We ran r2SCAN meta-GGA on PtGeSb (space group P21/c) and found that its ΔEf is -0.46 eV per atom.
We ran r2SCAN meta-GGA on TaNb12Bi3 (space group Pmmm) and found that its N(EF) with SOC is 0.56 per eV per atom.